Simulation summary

transition structure for formation of WBr4Cl and TiBrCl3 via gas-phase ligand exchange of WBr5 with TiCl4, doublet PES, step 2 of 2
functional: ωB97X-D3(BJ)
scissile W–Br bond distance: 2.64 Å
bond order (Mayer) of the W–Br bond broken on going from reactants to products: 0.54
scissile Ti–Cl bond distance: 3.54 Å
bond order (Mayer) of the Ti–Cl bond broken on going from reactants to products: 0.03
W–Cl separation for the bond created by the reaction: 2.27 Å
Mayer bond order (MBO) of the W–Cl bond created during the reaction: 1.16

reactant-complex minimum on the gas-phase potential energy surface for the protolysis WBr5 + HN(CH3)2 → W(N(CH3)2)Br4 + HBr, doublet spin state
functional: ωB97X-D3(BJ)
scissile W–Br bond distance: 2.47 Å
bond order (Mayer) of the W–Br bond broken on going from reactants to products: 1.05
scissile H–N bond distance: 1.02 Å
bond order (Mayer) of the H–N bond broken on going from reactants to products: 0.94
W–N separation for the bond created by the reaction: 2.34 Å
Mayer bond order (MBO) of the W–N bond created during the reaction: 0.42